DFT results

r2SCAN+D3(BJ)-ATM+SOC gives the neutral Ru_Ir defect (site 2 of 2) in Ir3RuSc4 (space group I4/mmm) (32-atom cell, from the pure elements) (remark: doubtful: it includes the strain energy of another functional's geometry) a formation enthalpy of 0.99 eV.